Computed values

Sb<sub>2</sub>SiO<sub>5</sub> (Cmc2<sub>1</sub>, No. 36) / HSE06 / ΔH<sub>f</sub>: -1.82 eV/atom
Zn2Al2S5 (C2) / r2SCAN / ΔH<sub>f</sub>: -1.13 eV/atom
TlHoTe<sub>4</sub> (P4/nbm, No. 125) / r2SCAN / ΔH<sub>f</sub>: -0.81 eV/atom
B20 PtAl (P213) / r2SCAN / ΔH<sub>f</sub>: -1.11 eV/atom; vs measured: formation enthalpy = -47.95 kcal/mol (298 K)
AcH2 (Fm-3m) / r2SCAN / ΔH<sub>f</sub>: -0.69 eV/atom
K<sub>2</sub>Pd<sub>3</sub>S<sub>4</sub> (Fddd, No. 70) / r2SCAN+rVV10 / ΔH<sub>f</sub>: -0.83 eV/atom
Ba<sub>2</sub>RhZn (P6<sub>3</sub>/mmc, No. 194) / vdW-DF3-opt2 / ΔH<sub>f</sub>: -0.33 eV/atom
ScAsTe (Pnma) / r2SCAN / ΔH<sub>f</sub>: -1.10 eV/atom
TlCuHfSe<sub>3</sub> (Cmcm, No. 63) / r2SCAN / ΔH<sub>f</sub>: -1.00 eV/atom
V<sub>2</sub>Fe<sub>3</sub>Si (I4<sub>1</sub>/amd, No. 141) / r2SCAN / ΔH<sub>f</sub>: -0.21 eV/atom
CsMgP (P4/nmm) / r2SCAN+rVV10 / ΔH<sub>f</sub>: -0.81 eV/atom
HfSeI (P4<sub>2</sub>/mmc, No. 131) / rev-vdW-DF2 / ΔH<sub>f</sub>: -1.11 eV/atom
Ba3Si2B6O16 (P-1) / r2SCAN / ΔH<sub>f</sub>: -2.97 eV/atom
Ag2Al2TeSe3 (C2) / HSE06 / ΔH<sub>f</sub>: -0.69 eV/atom
Y3Pt (Pnma) / r2SCAN / ΔH<sub>f</sub>: -0.76 eV/atom
Ba<sub>3</sub>MnO<sub>5</sub> (I4/mcm, No. 140) / r2SCAN+U / ΔH<sub>f</sub>: -2.64 eV/atom
V<sub>3</sub>Sn (Cmcm, No. 63) / PBEsol / ΔH<sub>f</sub>: -0.06 eV/atom; vs measured: V3Sn (cubic, Pm-3n): formation enthalpy = -66.9 kJ/mol (298 K)
SrCaGa<sub>4</sub>O<sub>8</sub> (Imm2, No. 44) / r2SCAN / ΔH<sub>f</sub>: -2.43 eV/atom
Co<sub>2</sub>Ir (Cm, No. 8) / r2SCAN / ΔH<sub>f</sub>: 0.02 eV/atom
InAl<sub>2</sub>N<sub>3</sub> (Cmc2<sub>1</sub>, No. 36) / r2SCANh / ΔH<sub>f</sub>: -1.06 eV/atom
BaLaCuTe<sub>3</sub> (Cmcm, No. 63) / r2SCAN / ΔH<sub>f</sub>: -1.54 eV/atom
AgZnCl<sub>3</sub> (C2/c, No. 15) / r2SCAN+rVV10 / ΔH<sub>f</sub>: -1.11 eV/atom
Na<sub>2</sub>ZnSn<sub>3</sub> (Cm, No. 8) / r2SCAN / ΔH<sub>f</sub>: -0.18 eV/atom
Nd<sub>4</sub>Rh<sub>2</sub>Hg<sub>5</sub> (P2/m, No. 10) / r2SCAN / ΔH<sub>f</sub>: -0.62 eV/atom
CdZn4Se4S (R3m) / HSE06 / ΔH<sub>f</sub>: -0.86 eV/atom
ZnMoO2 (R-3m) / HSE06 / ΔH<sub>f</sub>: -1.16 eV/atom
Ag<sub>3</sub>BiMg<sub>2</sub>O<sub>6</sub> (R-3c, No. 167) / r2SCAN / ΔH<sub>f</sub>: -1.40 eV/atom
A15-type V<sub>3</sub>Ge / PBEsol / ΔH<sub>f</sub>: -0.39 eV/atom; vs measured: formation enthalpy = -141.2 kJ/mol (cubic, 298 K)
GaAl3 (Pm-3m) / r2SCAN+rVV10 / ΔH<sub>f</sub>: 0.05 eV/atom
Pt2RhGe (Fmmm) / r2SCAN / ΔH<sub>f</sub>: -0.34 eV/atom
MgRhP (P63/mmc) / r2SCAN+rVV10 / ΔH<sub>f</sub>: -0.59 eV/atom
NaC<sub>6</sub> (P6/mmm, No. 191) / r2SCAN / ΔH<sub>f</sub>: 0.01 eV/atom